DFT results

r2SCAN predicts that the barium indium rhenium oxide Ba2InReO6 in No. 225 has an elastic constant (C11) of 228 GPa, an elastic constant (C12) of 127 GPa and an elastic constant (C44) of 69.4 GPa.
r2SCAN predicts that intermetallic La2ScIn2 in No. 127 has a nearest neighbours (In–In) of 3.03 Å, a nearest neighbours (Sc–In) of 3.15 Å and a nearest neighbours (La–In) of 3.31 Å.
r2SCAN gives Sr7Y6SeF30 in No. 148 a mean Bader basin volume (Sr) of 15.9 Å³, a mean Bader basin volume (Y) of 11.6 Å³, a mean Bader basin volume (Se) of 26.1 Å³ and a mean Bader basin volume (F) of 12.9 Å³.
r2SCAN predicts that the barium platinum zinc germanide BaPtZn2Ge in No. 107 has a mean Bader basin volume (Ba) of 24.5 Å³, a mean Bader basin volume (Pt) of 26.7 Å³, a mean Bader basin volume (Zn) of 15.8 Å³ and a mean Bader basin volume (Ge) of 22.9 Å³.
r2SCAN+SOC gives LaH2At in No. 59 a valence spin splitting of 0.00 meV, a valence spin splitting coefficient α of 0.00 eV Å, a conduction spin splitting of 0.00 meV and a conduction spin splitting coefficient α of 0.00 eV Å.
r2SCAN+rVV10 predicts that FrCu2Cl3 in Cmcm has an electron mass (along c) of 0.38 m_e, an electron mass (along a) of 0.40 m_e and an electron mass (along b) of 0.40 m_e.
r2SCAN gives Y3Pt2Zn in P4/mmm a states at the Fermi level per eV per atom of its element (Y 4d) of 0.57, a states at the Fermi level per eV per atom of its element (Pt 5d) of 0.22 and a states at the Fermi level per eV per atom of its element (Zn 3d) of 0.011.
r2SCAN predicts that AuF4 in Fdd2 has an elastic constant (C11) of 52.1 GPa, an elastic constant (C12) of 40.5 GPa, an elastic constant (C13) of 12.7 GPa, an elastic constant (C22) of 62.3 GPa, an elastic constant (C23) of 16.5 GPa and an elastic constant (C33) of 36.6 GPa.
r2SCAN gives MgAg6In5 in C2/m a nearest neighbours (Mg–Ag) of 2.90 Å and a nearest neighbours (Ag–In) of 2.92 Å.
r2SCAN+rVV10 gives C5H4MnN2O5 in No. 4 a bulk over shear modulus of 2.84, a longitudinal sound speed of 4.27 km/s, a transverse sound speed of 2.09 km/s, a mean sound speed of 2.35 km/s, a Debye temperature of 323 K and a minimum lattice thermal conductivity of 1.0 W/(m K).
r2SCAN+U gives the ytterbium manganese fluoride YbMnF5 in No. 15 a site moments (Yb) of -0.83 μB and a site moments (Mn) of 4.09 μB.
r2SCAN+U predicts that the barium actinium plutonium oxide Ba2AcPuO6 in No. 14 has a volume of 18.0 Å³/atom.
r2SCAN+SOC predicts that the cadmium palladium chloride Cd2PdCl8 in No. 12 has a valence spin splitting of 0.00 meV, a valence spin splitting coefficient α of 0.00 eV Å, a conduction spin splitting of 0.00 meV and a conduction spin splitting coefficient α of 0.00 eV Å.
HSE06 gives the potassium chromium vanadium telluride K3Cr2VTe6 in No. 12 a computed band gap of 0.56 eV.
r2SCAN predicts that ordered Hf0.25Ti0.75As in No. 156 has a unscreened plasma energy of free electrons of 2.54 eV, a least unscreened plasma energy over polarisations of 1.93 eV, a lowest plasmon of 19.34 eV, a sunlight absorbed by an opaque piece of 47 %, a daylight through a 10 nm film of 31 % and a width of hyperbolic range of 0.00 eV.
r2SCAN predicts that calcite-type strontium carbonate in No. 167 has an electron density of states mass of 0.76 m_e, an effective density of conduction states at 300 K of 1.7e+19 per cm³, a distance to the next conduction band of 0.66 eV, a hole mass of 3.5 m_e, a hole density of states mass of 7.8 m_e and an effective density of valence states at 300 K of 5.5e+20 per cm³.